{"compound": "La3Co2Sn7", "space_group": "Cmmm", "method": "DFT (r2SCAN)", "nearest neighbours (Co–Sn) [Å]": 2.50, "nearest neighbours (La–Sn) [Å]": 3.27}
{"compound": "YPd2Al4", "space_group": "Pnma", "method": "DFT (r2SCAN)", "nearest neighbours (Pd–Al) [Å]": 2.51, "nearest neighbours (Y–Al) [Å]": 3.00}